DFT results

According to r2SCAN, rhombohedral Li2TaNbO6 (#146) has a refractive indices for light polarised (across c) of 2.197 and a refractive indices for light polarised (along c) of 2.175.